Simulation summary

We ran RPBE ΔSCF on r²SCAN+rVV10 geometries on a surface Ti atom (bonded to 3 N, and to 2 F of the adsorbate; 0.9 Å above the adsorbate-free surface's top heavy atom) beside reacted SF6 (split into F4S (with no bond to the surface) and 2 × F (on Ti)) on TiN(111), with a full layer of NH in the places of the next N (coverage 1.08 per nm²) (remark: its lab check passed, but had no case like this; an idealized termination; its calibration, in a metal, may not carry over; other products may be lower) and found that its core-level Ti 2p3/2 binding energy (from the Fermi level, calibrated to one measured line) is 456.04 eV.